Computed values

Q: What does DFT (r2SCAN) give for the O_N substitutional defect near the Si3N4/GaN interface, polar-face model (1.4 Å into the GaN from interface 1, the Ga face, (0001), of GaN against Si3N4) (remark: one site in one model; shallow levels aren't counted)?
A: The charge state stable throughout the band gap of GaN is 1 e.